{"compound": "triclinic ordered NaAlAs0.75P0.25", "space_group": "P1, #1", "method": "EV93", "electron effective mass [m_0]": 0.35}
{"compound": "tetragonal MgAg2SiO4", "space_group": "I-4, #82", "system": "at a pressure of 6 GPa", "method": "r2SCAN", "cell volume per atom [Å3/atom]": 12.3}
{"compound": "CuMoFe2Pt4", "space_group": "P4/mmm", "system": "+1.5% biaxial strain in the (001) plane, other dimensions held", "method": "PBEsol+DMFT", "largest local d moment surviving at long times in the paramagnet [μ_B]": 2.700, "max. instantaneous d moment [μ_B]": 2.891}
{"compound": "hexagonal SnNaAs", "space_group": "P6_3mc, #186", "method": "TASK", "hole effective mass (harmonic mean over directions) [m_0]": 0.435}
{"compound": "tetragonal Cu4AuCa2As3", "space_group": "P-4m2, #115", "system": "(001)-plane biaxial strain: +2.4%, cell clamped out of plane", "method": "r2SCAN", "remark": "doubtful", "strain energy Es [meV atom⁻¹]": 10.03}
{"compound": "HfSn2S6", "system": "2D form", "method": "r2SCAN", "formation energy [eV atom⁻¹]": -0.90}
{"compound": "Hf5Ir4Co", "space_group": "P4/mmm", "method": "r2SCAN", "remark": "not the ground state", "electronic density of states near the Fermi level (within about 0.2 eV) [states/eV per atom]": 0.582, "spin polarization near the Fermi level [%]": 5.78, "maximum spin magnetic moment on a single atom [μ_B]": 1.681}
{"compound": "AgNiIn2", "space_group": "P3m1", "system": "at 12 GPa", "method": "PET-OMAD-S (machine-learned potential)", "cell volume per atom [Å3/atom]": 16.5}